First-principles data

Compound  Space group  Case  Method  Remark  Result  experimental value
Ca3SSe2  P-3m1  at 1 GPa  PBEsol  -  lowest q = 0 optical phonon frequency ν_opt (minus sign if imaginary) 102.3 1/cm; lattice thermal conductivity at 300 K, averaged over x, y and z 9.258 W/mK; lattice contribution to the thermal conductivity normal to the c axis at 300 K 9.592 W/mK; c-axis κ_lat at 300 K 8.591 W/mK; κl,avg (300 K, no isotope scattering) 9.763 W/mK  -
rhombohedral PtSSe  R-3m, no. 166  [1-100], [0001] shear strain component = +1.8%  r2SCAN+D3(BJ)  -  lowest q = 0 optical phonon frequency ν_opt (minus sign if imaginary) 30.15 1/cm  -
trigonal Ru3P2  P-3m1, no. 164  -  MACE-MPA-0 (machine-learned potential)  -  lowest q = 0 optical phonon frequency ν_opt (minus sign if imaginary) 134.4 1/cm  -
trigonal HfNb3Si2C6  P3m1, no. 156  -  MACE-MPA-0 (machine-learned potential)  -  lowest q = 0 optical phonon frequency ν_opt (minus sign if imaginary) 43.83 1/cm  -
orthorhombic ZrTaW2Si2  Fmm2, no. 42  -  PBEsol  -  lowest q = 0 optical phonon frequency ν_opt (minus sign if imaginary) 93.90 1/cm  -
rhombohedral MgHgZn3Se5  R3m, no. 160  -  PBEsol  -  lowest q = 0 optical phonon frequency ν_opt (minus sign if imaginary) 22.50 1/cm  -
beta-WB  Cmcm  -2.4% uniaxial strain along [010]  HISS  -  lowest q = 0 optical phonon frequency ν_opt (minus sign if imaginary) 173.1 1/cm  -
tetragonal Cs2SeF2Cl4  I4/mmm, no. 139  under uniaxial strain of +2.25% in the [110] direction  PBEsol  -  lowest q = 0 optical phonon frequency ν_opt (minus sign if imaginary) -29.89 1/cm; average high-frequency dielectric constant 3.022; mean long-wavelength refractive index 1.738  -
monoclinic Hg2Te2Se3S  Cm, no. 8  -1.5% isotropic strain within the (001) plane  rVV10  -  lowest q = 0 optical phonon frequency ν_opt (minus sign if imaginary) 11.44 1/cm  -
hexagonal Hf2ScN  P63/mmc, no. 194  under uniaxial strain of -2.4% in the [11-20] direction  r2SCAN  -  lowest q = 0 optical phonon frequency ν_opt (minus sign if imaginary) 39.20 1/cm  -
trigonal ZrMo3S6Te2  P3m1, no. 156  -  r2SCAN+D3(BJ)  -  lowest q = 0 optical phonon frequency ν_opt (minus sign if imaginary) 15.34 1/cm  -
rhombohedral MgSnO3 (magnesium metastannate)  R32, no. 155  -  r2SCAN  -  lowest q = 0 optical phonon frequency ν_opt (minus sign if imaginary) 202.2 1/cm; lattice thermal conductivity at 300 K, averaged over x, y and z 13.03 W/mK; lattice contribution to the thermal conductivity normal to the c axis at 300 K 12.53 W/mK; c-axis κ_lat at 300 K 14.03 W/mK; κl,avg (300 K, no isotope scattering) 13.34 W/mK  MgSnO3 (phase not stated): thermal conductivity = 0.0808 W/(cm K) (321.7 K, bulk density 5.18 g/cm3, water absorption 0.26%), thermal conductivity = 0.0761 W/(cm K), or 7.61 W/(m K) (317.3 K, bulk density 5.18 g/cm3, water absorption 0.26%)
trigonal K2Sn2PSb  P3m1, no. 156  -  r2SCAN  -  lowest q = 0 optical phonon frequency ν_opt (minus sign if imaginary) 37.67 1/cm  -
monoclinic Ba2Ag2S2Se  C2/m, no. 12  +1.5% isotropic strain within the (001) plane  PBEsol  -  lowest q = 0 optical phonon frequency ν_opt (minus sign if imaginary) 50.94 1/cm  -
rhombohedral SnGeS3  R-3, no. 148  -  r2SCAN+rVV10  doubtful: it relaxed to a cell whose proportions differ from the given one's by over 8%  lowest q = 0 optical phonon frequency ν_opt (minus sign if imaginary) 73.45 1/cm  -
orthorhombic W2NbCN2  Imm2, no. 44  -  PBEsol  -  lowest q = 0 optical phonon frequency ν_opt (minus sign if imaginary) 97.77 1/cm; λep 0.428; electronic MFP λe (T = 300 K) 6.217 nm  -